Formula & Space group & Case & Functional & Calculated widest gap near the Fermi level [eV] & Calculated gap between filled and empty levels [eV] & Net spin moment of the cell [μB] & Largest spin moment on one atom [μB] \\
\hline
ZnHgCdS$_3$ & #156 & $\mathrm{Mn_{Zn}}$ center, ε$_{biaxial}$ = +2%, strain plane (0001) in the ordered-cell basis, doping level 1/4 & HSE & 1.432 & 1.432 & 5 & 4.479 \\